At the r²SCAN level, triclinic Na2Mg(SeO4)2·2H2O (P-1, No. 2) (at T = 300 K) shows a phonon thermal conductivity along the a axis of 2.2 W m-1 K-1, a lattice thermal conductivity κl in the b direction of 1.9 W m-1 K-1 and a lattice thermal conductivity κl in the c direction of 1.4 W m-1 K-1.
At the r2SCAN+U level, monoclinic CrNb2O6 (chromium niobium oxide) (C2/c, No. 15) (at T = 300 K) shows a lattice component of thermal conductivity (κl) of 5.4 W m-1 K-1, a phonon thermal conductivity of the isotopically pure crystal of 5.4 W m-1 K-1, a κL at 100 nm grain size of 4.0 W m-1 K-1, a lattice thermal diffusivity (D_lat) of 2.3 mm²/s, a CV of 2.39 MJ/(m³ K) and a heat-capacity-weighted mean anharmonic linewidth relative to frequency (%) of 1.9.
According to r²SCAN, alpha-AlH4Na (at T = 300 K) has a lattice component of thermal conductivity (κl) of 2.9 W m-1 K-1, a phonon thermal conductivity of the isotopically pure crystal of 2.9 W m-1 K-1, a κL at 100 nm grain size of 2.6 W m-1 K-1, a lattice thermal diffusivity (D_lat) of 1.5 mm²/s, a CV of 1.89 MJ/(m³ K) and a heat-capacity-weighted mean anharmonic linewidth relative to frequency (%) of 2.9.
According to r²SCAN, trigonal CaBe2As2 (calcium beryllium arsenide) (P-3m1, No. 164) (at T = 600 K) has a lattice component of thermal conductivity (κl) of 11 W m-1 K-1, a phonon thermal conductivity of the isotopically pure crystal of 11 W m-1 K-1, a κL at 100 nm grain size of 8.4 W m-1 K-1, a lattice thermal diffusivity (D_lat) of 4.8 mm²/s, a CV of 2.26 MJ/(m³ K) and a heat-capacity-weighted mean anharmonic linewidth relative to frequency (%) of 1.7.
At the r²SCAN level, triclinic La2W2O9 (lanthanum tungsten oxide) (P-1, No. 2) (at T = 600 K) shows a lattice component of thermal conductivity (κl) of 1.3 W m-1 K-1, a phonon thermal conductivity of the isotopically pure crystal of 1.3 W m-1 K-1, a κL at 100 nm grain size of 1.2 W m-1 K-1, a lattice thermal diffusivity (D_lat) of 0.45 mm²/s, a CV of 2.82 MJ/(m³ K) and a heat-capacity-weighted mean anharmonic linewidth relative to frequency (%) of 6.5.
At the r2SCAN+rVV10 level, monoclinic CrNbSSe4 (P21/m, No. 11) (at T = 300 K) (remark: metallic, and in good metals electrons carry most of the heat; the lattice part leaves out scattering by electrons, so may be too high) shows a lattice component of thermal conductivity (κl) of 5.7 W m-1 K-1, a phonon thermal conductivity of the isotopically pure crystal of 5.9 W m-1 K-1, a κL at 100 nm grain size of 3.9 W m-1 K-1, a lattice thermal diffusivity (D_lat) of 3.1 mm²/s, a CV of 1.83 MJ/(m³ K) and a heat-capacity-weighted mean anharmonic linewidth relative to frequency (%) of 0.82.
At the r²SCAN level, monoclinic B6Ba3H2O13 (Pc, No. 7) (at T = 300 K) shows a lattice component of thermal conductivity (κl) of 1.4 W m-1 K-1, a phonon thermal conductivity of the isotopically pure crystal of 1.4 W m-1 K-1, a κL at 100 nm grain size of 1.2 W m-1 K-1, a lattice thermal diffusivity (D_lat) of 0.69 mm²/s, a CV of 1.99 MJ/(m³ K) and a heat-capacity-weighted mean anharmonic linewidth relative to frequency (%) of 3.0.
According to r2SCAN+U, rhombohedral NiScF6 (nickel scandium fluoride) (R-3, No. 148) (at T = 300 K) has a lattice component of thermal conductivity (κl) of 5.7 W m-1 K-1, a phonon thermal conductivity of the isotopically pure crystal of 5.7 W m-1 K-1, a κL at 100 nm grain size of 4.8 W m-1 K-1, a lattice thermal diffusivity (D_lat) of 2.1 mm²/s, a CV of 2.66 MJ/(m³ K) and a heat-capacity-weighted mean anharmonic linewidth relative to frequency (%) of 2.9.